First-principles data

rhombohedral GaPd2Ba (R-3m), (11-20) slab, thickness t = 6.6 Å / optPBE-vdW / electron work function: 3.42 eV
cubic strontium ferrate(IV) / r²SCAN-L (remark: doubtful) / mean density of states in a window of roughly ±0.4 eV centred on EF: 0.228 states/eV per atom / spin polarization around the Fermi energy: -25.65 %
tetragonal CoCr8 (I4/mmm), (100) slab, thickness t = 8.4 Å / r²SCAN (remark: doubtful) / total magnetic moment per atom: 1.12 μ_B/atom
hexagonal tungsten sulfoselenide (P-6m2), sulfur-site phosphorus, 1 out of 8 / r²SCAN+rVV10 / a: 3.251 Å / lattice constant c: 12.63 Å / mean distance between the dopant and its 3 nearest neighbours: 2.426 Å / change in average atomic volume: -0.633 %
SrPdSb (P63/mmc) / r²SCAN / a: 4.526 Å / lattice constant c: 9.290 Å / crystal density: 6.364 g/cm^3 / mean nearest-neighbor separation: 2.907 Å / minimum nearest-neighbour distance: 2.613 Å
tetragonal Pd4La2Ge3Si (P-4m2) / optB88-vdW / mean density of states in a window of roughly ±0.4 eV centred on EF: 0.536 states/eV per atom
monoclinic Ag2Au5Mg (C2/m) / r²SCAN / a: 5.763 Å / b-axis lattice constant: 5.768 Å / lattice constant c: 8.806 Å
Ti3MoCo2Si2Ge (Pm) / LDA (remark: doubtful: it includes the strain energy of another functional's geometry) / ΔH_mix relative to Ti3MoCo2Si3 (Amm2) and Ti3MoCo2Ge3 (Amm2): -18.25 meV atom⁻¹
orthorhombic GaTi2 (Cmcm), (001) slab, thickness t = 4.5 Å / GGA-PBEsol / electron work function: 4.48 eV
rhombohedral In3TiMg2S8 (R-3m), neutral sulfur vacancy defect (next to 3 In and 1 Mg), 28-atom host supercell, chemical potentials taken from the elemental phases / r²SCAN / ΔEf: 2.99 eV
Ta9MoNb2C6 (P3m1), far pair / r²SCAN (remark: doubtful: the reference from which the result counts may be unsound) / energy change ΔE on forming the pair from isolated defects: 0.030 eV
orthorhombic V3C2 (Cmcm) / HSE (remark: doubtful: it includes the strain energy of another functional's geometry) / ΔEf: -0.67 eV/atom
monoclinic In3P2As (C2) / r²SCAN / volume per atom: 26.6 Å³/atom
monoclinic Ni3Pt4Mo (C2/m), nickel-site cobalt (next to 4 Mo and 8 Pt), 1 out of 12 / HSEsol (remark: doubtful: the cells may be in different spin or electronic states, so their differences needn't come from the stated change) / mean density of states in a window of roughly ±0.4 eV centred on EF: 0.356 states/eV per atom / spin polarization around the Fermi energy: -0.16 % / total spin magnetic moment of the cell: 18.13 Bohr magnetons
Ti3Mo5 (C2/m), (010) surface, 4.5 Å film / HSE / calculated bandgap: 0.00 eV
tetragonal ZnPdLa4 (P4/mcc), (101) slab, thickness t = 9.3 Å / r²SCAN (remark: doubtful: it includes the strain energy of another functional's geometry) / surface energy per unit area: 0.75 J/m^2